With r²SCAN, we obtain for Ir2Ti6C5 (R-3m) a magnetization M of 0.00 μB/atom. With r²SCAN, we obtain for Ba3AuP8F48 (Fmm2) (remark: the magnetic order is undecided) a magnetization M of 0.02 μB/atom. With r2SCAN+rVV10, we obtain for GeSiS3 (P21) a magnetization M of 0.00 μB/atom. Calculations on Ga2Al8As5P5 (P-4m2) with HSE yield a cell volume per atom of 21.7 A^3/atom. Calculations on MnNi5O6 (P-3m1) with r2SCAN+U yield a cell volume per atom of 9.4 A^3/atom. With r²SCAN, we obtain for a neutral O vacancy (V_O) in Ag2CrO4 (silver chromate) (Pnma) (O-rich) a formation energy E_f of 2.80 eV. Calculations on Te24O49 (P1) with r2SCAN+rVV10 yield a formation energy per atom of -1.10 eV per atom. Calculations on W2MoS6 (Cmcm) with r2SCAN+D4 yield a calculated bandgap energy of 1.14 eV. With r²SCAN, we obtain for Mn4Fe3CuAs4 (P-42m) a max. atomic moment of 3.85 μ_B, a magnetisation μ_0M of 0.54 T, a magnitude of the spin polarisation of the Fermi-level density of states of 46 % and an energetic preference for ferromagnetism over the lowest-lying alternative ordering of -124 meV per magnetic atom. Calculations on TaCsS3 (P21) with HSE yield a calculated minimum direct band gap of 1.21 eV. Calculations on La2BeAl2O7 (P-421m) with r²SCAN yield a mass per unit volume of 4.90 g/cm³, an energy above the convex hull of competing phases of 88 meV per atom and an energy of cohesion of 6.65 eV per atom. Calculations on BaLa2O2N (P-3m1) with r2SCAN+rVV10 yield a bulk modulus K of 116 GPa.